First-principles data

In experiments on bulk CuCl (F-43m), the band gap is 3.4 eV (0 K). Calculations on the (110) surface of zincblende copper(I) chloride (#216) (d_slab = 9.4 Å) with PBE yield a calculated smallest direct gap of 1.334 eV.
With PBEsol, we obtain for monoclinic sodium hydroxide a calculated smallest direct gap of 2.988 eV.
With HSEsol, we obtain for SnBiSbTe4 (R3m) a calculated smallest direct gap of 0.446 eV.
Calculations on the (11-20) surface of CuPt-ordered Ga₀.₅Al₀.₅As (#160) (d_slab = 8.0 Å) with HSE06@PBE yield a calculated smallest direct gap of 2.133 eV.